Calculated properties

the aqueous cleavage of the In-O bond of In(OH)2(H2O)-OSn(OH)3 (a cluster model of an oxide of In, Ga, Zn or Sn, such as IGZO or ITO) by HF2⁻, 3 further explicit waters, etchant at 1 mol/L, a path on which the metal first binds the new group by r²SCAN-D4/SMD//B3LYP-D4 (remark: this method missed its lab check; includes the metal's uptake of water; the metal may hold too few waters; forms with a further bridge, which can be much lower, were left out) -> Gibbs energy of the reactant complex relative to the separated reactants (25 °C) -85.9 kJ/mol, Gibbs energy of the first transition state relative to the separated reactants (In-F forms, 25 °C) -59.4 kJ/mol, Gibbs energy of the first intermediate relative to the separated reactants (with the bond whole and a new group other than water on the metal, 25 °C) -116.9 kJ/mol, Gibbs energy of the second transition state relative to the separated reactants (In-F forms, 25 °C) -86.9 kJ/mol, Gibbs energy of the second intermediate relative to the separated reactants (with the bond whole and a new group other than water on the metal, 25 °C) -119.6 kJ/mol, Gibbs energy of the product complex relative to the separated reactants (25 °C) -91.3 kJ/mol